a free-standing (-111) film of 6 cation layers cut from monoclinic (P21/c) Hf0.5Zr0.5O2, Hf and Zr in alternate planes, with 2 H2O taken up on each face per 44 Å² cell by r2SCAN on r2SCAN+rVV10 geometries (remark: the same calculation in r2SCAN+rVV10 missed its lab check) -> surface energy (mean of both faces, relative to the crystal and free H2O at 0 K) 0.21 J/m², energy change from the bare film (per H2O taken up, negative if favorable) -1.353 eV